Compound	System	Theory	Remark	Result
3-hexyne adsorbed on amorphous SiO2 with 4.1 OH per nm²	coverage 0.69 per nm², intact	r2SCAN+rVV10	one small patch, and a learned potential made the glass; the surface is metastable, as it has a lower form	shortest non-bonded adsorbate C to surface H distance 2.14 angstrom
1,5-cyclooctadiene adsorbed on hydroxylated α-Al2O3(0001), with 15.3 bridging OH per nm²	intact molecule, surface coverage 0.73 nm^-2	r2SCAN+rVV10	-	shortest non-bonded adsorbate C to surface H distance 2.24 angstrom
CH3 adsorbed on amorphous HfO2 with 6.7 OH per nm²	coverage 0.84 per nm², intact	r2SCAN+rVV10	one small patch, and a learned potential made the glass	shortest non-bonded adsorbate C to surface H distance 2.19 angstrom; largest C-H bond length change upon adsorption 0.003 angstrom
thiophene adsorbed on TiN(111), with a full layer of O in the places of the next N, and H on one O in three	intact molecule, surface coverage 1.08 nm^-2	r2SCAN+rVV10	an idealized termination	shortest non-bonded adsorbate C to surface H distance 2.10 angstrom
pyrrole adsorbed on Si(100)-(2×1), with one H on each dimer atom	intact molecule, surface coverage 0.85 nm^-2	r2SCAN+rVV10	-	shortest non-bonded adsorbate C to surface H distance 2.65 angstrom
RuCp2 adsorbed on θ-TaN(0001), with a full layer of NH in the places of the next N	intact molecule, surface coverage 1.12 nm^-2	r2SCAN+rVV10	an idealized termination	shortest non-bonded adsorbate C to surface H distance 2.50 angstrom
Pt(MeCp)Me3 adsorbed on amorphous InGaZnO4 with 6.9 OH per nm²	intact molecule, surface coverage 0.86 nm^-2	r2SCAN+rVV10	one small patch, and a learned potential made the glass; the surface is metastable, as it has a lower form	shortest non-bonded adsorbate C to surface H distance 2.22 angstrom; largest Pt-C bond length change upon adsorption -0.036 angstrom; largest adsorption-induced change in C-C bond length 0.013 angstrom
aniline adsorbed on Ge(100)-(2×1), with one H on each dimer atom	coverage 0.78 per nm², intact	r2SCAN+rVV10	-	shortest non-bonded adsorbate C to surface H distance 2.62 angstrom
EtCOOH adsorbed on diamond(100)-(2×1), with one H on each dimer atom	intact molecule, surface coverage 0.99 nm^-2	r2SCAN+rVV10	-	shortest non-bonded adsorbate C to surface H distance 2.55 angstrom